DFT results

[MACE-MPA-0 (machine-learned potential)] InGa₃Al₄N₈ [R3m, rhombohedral]: energy of formation = -0.88 eV/atom
[hybrid DFT (HSE06)] CaPbSSe [R3m, rhombohedral]: energy of formation = -1.39 eV/atom
[MACE-MPA-0 (machine-learned potential)] Na₂YScSeS₃ [Pm, monoclinic]: energy of formation = -1.76 eV/atom
[SCAN] WPt₄ [I4/m, tetragonal] (remark: doubtful: it includes the strain energy of another functional's geometry): energy of formation = -0.32 eV/atom
[DFT-LDA] CsK₂Br₃ [Immm, orthorhombic] (remark: doubtful: it includes the strain energy of another functional's geometry): energy of formation = -1.96 eV/atom
[DFT (PBEsol)] CdZn5Se2Te4 [P3m1]: energy of formation = -0.46 eV/atom
[N12] ordered ZnSe₀.₁₂₅Te₀.₈₇₅ [P4̄2m, tetragonal]: energy of formation = -0.43 eV/atom
[DFT (PBEsol)] ZrNiZnAl [P6̄m2, hexagonal]: energy of formation = -0.49 eV/atom
[PET-OMat-S (machine-learned potential)] Y₂CoPdC [P4/mmm, tetragonal]: energy of formation = -0.59 eV/atom
[DFT (PBEsol)] Ti₂Pt₂PbSi [P4̄m2, tetragonal]: energy of formation = -0.72 eV/atom
[r2SCAN+rVV10] TiPtS₃Te [P3m1, trigonal]: energy of formation = -0.87 eV/atom
[PET-OMat-S (machine-learned potential)] Ca₆AgAuGa₄ [I4/mmm, tetragonal]: energy of formation = -0.48 eV/atom